First-principles data

crystal & space group & case & theory & remark & result & measured \\
\hline
BeGeSb$_{2}$ & I$\bar{4}$2d & - & HSE & - & computed band gap 0.52 eV & - \\
Fe$_{2}$Pd$_{3}$Cu & P4/mmm & using the Fe$_{2}$Pd$_{3}$Au cell parameters & r²SCAN & - & density of states within about 0.2 eV of the Fermi level 0.673 states/eV per atom; spin polarisation near the Fermi level -59.28 %; largest spin moment on one atom 3.370 μB & - \\
Hf$_{2}$N$_{2}$Se & P6$_{3}$/mmc & - & GGA-PBEsol & - & volume 14.6 Å³ per atom & - \\
Sr3BN3 & P4/mmm & - & r²SCAN0 & - & volume 17.4 Å³ per atom & - \\
hcp Ni & - & shear strain of +4.5% between the [1$\bar{1}$00] and [11$\bar{2}$0] directions & LDA (VWN) & - & density of states within about 0.2 eV of the Fermi level 1.984 states/eV per atom; mean Fermi velocity 1.994 10⁵ m/s; spin polarisation near the Fermi level -82.13 %; largest spin moment on one atom 0.640 μB & unstrained Ni (fcc, Fm-3m): ordered moment 0.6 μB (for Ni, 0 K, neutron diffraction) \\
CaGeF6 & R-3 & - & PET-MAD-S 1.6 (machine-learned potential) & - & lowest optical phonon at the zone centre (negative if imaginary) 99.86 cm⁻¹ & - \\
InGaSbAs & Pmc21 & - & PET-OMat-S (machine-learned potential) & - & volume 29.8 Å³ per atom & - \\
InAl$_{3}$N$_{3}$P & Pm & - & HSE & without LO-TO splitting & top optical phonon 733 cm⁻¹ & - \\
EuPd$_{2}$Pt$_{2}$Ag & Imm2 & - & MS-B86bl & - & net moment 1.12 μB per atom & - \\
Ca2Pd3Ge & R-3m & - & GGA-PBEsol & - & density of states within about 0.2 eV of the Fermi level 0.342 states/eV per atom; Drude plasma energy (mean over directions) 4.227 eV; Drude plasma energy (in the basal plane) 3.442 eV; Drude plasma energy (along c) 5.469 eV; resistivity times mean free path, ρλ (mean over directions) 19.20 10⁻¹⁶ Ω m²; resistivity times mean free path, ρλ (in the basal plane) 26.50 10⁻¹⁶ Ω m² & - \\
Pd2Si3 & P63/mmc & on the lattice of Ni2Si3 & r²SCAN & - & density of states within about 0.2 eV of the Fermi level 0.203 states/eV per atom & - \\
Ga$_{4}$PAs$_{2}$Sb & P$\bar{4}$2m & using the Al$_{4}$PAs$_{2}$Sb cell parameters & r²SCAN0 & - & computed smallest direct gap 1.701 eV & - \\
HgIn$_{2}$Se$_{2}$Te$_{2}$ & C2 & - & GGA-PBEsol & without LO-TO splitting & top optical phonon 196 cm⁻¹ & - \\
Al4N2PAs & I-4 & - & LDA & - & volume 14.6 Å³ per atom & - \\
MgTi$_{2}$Sn & P4/mmm & - & PET-MAD-S 1.6 (machine-learned potential) & - & shear modulus (Hill average) 54.03 GPa; Young's modulus (Hill average) 135.1 GPa; elastic constant C11 136.1 GPa; elastic constant C12 68.83 GPa; elastic constant C13 63.54 GPa; elastic constant C33 147.8 GPa & - \\
TlMnF$_{6}$ & R$\bar{3}$ & using the TlCoF$_{6}$ cell parameters & PBEsol+U & doubtful: the result may owe much to the strain of another method's geometry & largest spin moment on one atom 2.929 μB & - \\
Ba$_{3}$Lu$_{4}$O$_{9}$ & R3 & +1.5% [1$\bar{1}$00] uniaxial strain, lateral dimensions fixed & PET-OMat-S (machine-learned potential) & - & energy relative to the unstrained cell 2.370 meV/atom; uniaxial stress, positive in tension 3.013 GPa & - \\
Ga2Si4O11 & P-1 & - & HSE06+D3(BJ) & - & computed band gap 5.63 eV & - \\
Ni$_{5}$Ag & Cmmm & - & r²SCAN-L & - & density of states within about 0.2 eV of the Fermi level 1.439 states/eV per atom; spin polarisation near the Fermi level -77.29 %; largest spin moment on one atom 0.630 μB & - \\
MgMoO$_{4}$ & C2/c & - & HISS & without LO-TO splitting & top optical phonon 961 cm⁻¹ & - \\
Al5P2AsSb2 & R3m & - & optB88-vdW & - & volume 24.8 Å³ per atom & - \\
Ca$_{2}$SnGeSe$_{4}$ & P2/m & - & r²SCAN & - & shortest distance from Ca to its first shell of neighbours 2.929 Å; longest distance from Ca to its first shell of neighbours 3.000 Å & - \\
Y$_{2}$SiMoO$_{8}$ & I$\bar{4}$ & (001) in-plane biaxial strain of +2.4% & r²SCAN & - & volume 11.9 Å³ per atom & - \\
Ag$_{2}$LaAs$_{2}$ & P$\bar{3}$m1 & - & r²SCAN & - & resistivity at 300 K 25.8 μΩ cm & - \\
Mg$_{3}$Ir$_{2}$Ag & P4/mmm & - & LDA (VWN) & - & density of states within about 0.2 eV of the Fermi level 0.335 states/eV per atom & - \\
BaZrN$_{2}$ & I$\bar{4}$2d & - & PBEsol on HSE06 bands+SOC & - & electron mobility at 300 K (mean over directions) 68.14 cm²/(V s); electron mobility at 300 K (in the basal plane) 69.92 cm²/(V s); electron mobility at 300 K (along c) 64.59 cm²/(V s); hole mobility at 300 K (mean over directions) 36.05 cm²/(V s); hole mobility at 300 K (in the basal plane) 43.02 cm²/(V s); hole mobility at 300 K (along c) 22.12 cm²/(V s) & - \\
Li$_{2}$AgZn & P4/mmm & under 6 GPa pressure & SOGGA & - & volume 13.0 Å³ per atom & - \\
ordered InP$_{0.25}$Sb$_{0.75}$ & P3m1 & using the In$_{4}$AsSb$_{3}$ cell parameters & GGA-PBEsol & - & density of states within about 0.2 eV of the Fermi level 0.059 states/eV per atom & - \\
Au2SnGeBr6 & R-3 & - & r²SCAN & doubtful: the cell's symmetry or starting geometry may have kept it from a lower structure & mean electron mass 0.27 electron masses & - \\
Ti$_{3}$Mo$_{5}$ & P$\bar{4}$m2 & - & LDA & - & density of states within about 0.2 eV of the Fermi level 1.206 states/eV per atom & - \\
MgPdZn$_{2}$ & I4/mmm & - & HSE & - & computed band gap 0.00 eV & - \\
ordered Ga$_{0.75}$Al$_{0.25}$P & Pm & - & r²SCAN & - & energy of formation -0.57 eV per atom & - \\